Formula; Space group; Case; experimental value; Theory; Remark; Result
CuInSiGeO6; R3, no. 146; -; -; AM05; -; average DOS within approximately ±0.4 eV of the Fermi level 0.622 states/eV per atom
Ag2HgGeS4; I-42m; -2% biaxial strain in the (001) plane; -; DFT-PBEsol; -; volume per atom 22.2 Å^3/atom
MgZn5Te6; P3m1, no. 156; -; -; AM05; -; reciprocal of the direction-averaged inverse hole effective mass 0.249 m_e
alpha-ThSi2-type LaGe2; -; -; -; DFT-HSE06; -; average DOS within approximately ±0.2 eV of the Fermi level 0.284 states/eV per atom
V3Nb; P4/mmm, no. 123; keeping the V3W lattice; -; PBEsol+DMFT; -; computed energy band gap 0.00 eV
CdHgZnS3; Cm; -; -; DFT-PBEsol; -; lowest optical-branch frequency at the BZ center (negative for an imaginary mode) 35.72 cm⁻¹
Pb2SnSSe2; P-3m1, no. 164; -; -; PET-OMat-S (machine-learned potential); -; enthalpy of formation -0.52 eV per atom
zincblende BeSe; F-43m, no. 216; -; band gap 4.3 eV (adamantine, 300 K); WC; -; computed energy band gap 3.76 eV
Mg2Cd4ZnSe7; R3m; -; -; DFT-r2SCAN; -; reciprocal of the direction-averaged inverse hole effective mass 0.410 m_e
AgCuTl2S4; I-4, no. 82; -; -; DFT-PBEsol; without LO-TO splitting; maximum zone-center phonon frequency (no LO-TO splitting) 286 cm⁻¹
Lu2PdAg; P4/mmm, no. 123; keeping the Y2PdAg lattice; -; DFT-r2SCAN; -; computed energy band gap 0.00 eV
BaNiO3; P63mc; -; -; HISS+SOC; -; computed energy band gap 3.69 eV
Ag2LaYSe4; P2/m, no. 10; keeping the Na2LaYSe4 lattice; -; DFT-PBEsol; -; computed E_g^dir 1.672 eV
Sc4GaPS2; P2/m, no. 10; -; -; PET-OMat-S (machine-learned potential); -; enthalpy of formation -1.44 eV per atom
SrRhAl6; P4/mmm, no. 123; -; -; DFT-PBEsol; -; "average DOS within approximately ±0.2 eV of the Fermi level 0.349 states/eV per atom; Voigt–Reuss–Hill shear modulus 43.63 GPa; Hill Young's modulus E_H 110.7 GPa; elastic constant C11 140.2 GPa; elastic constant C12 42.50 GPa; elastic constant C13 54.48 GPa"
InGa2BAs3P; Cm, no. 8; -; -; DFT-r2SCAN; -; "a 13.00 angstrom; length of lattice vector b 3.883 angstrom; cell length c 6.754 angstrom; mass per unit volume 5.141 g cm⁻³; mean nearest-neighbour distance 2.268 angstrom; lattice parameter β (conventional cell) 99.37 deg"